compound  space group  functional  remark  shortest N–neighbor distance in the first coordination shell [Å]  first-shell N bond distance (max.) [Å]
LiMn₂N₂F₂  No. 8  PBE  not the ground state  1.783  2.110
Hf3Ti2MoN6  Pm  r2SCAN  -  2.016  2.327
HfZr2N3  Cm  r2SCAN  -  2.262  2.306
Hf₃ZrN₄  No. 12  r2SCAN  -  2.231  2.318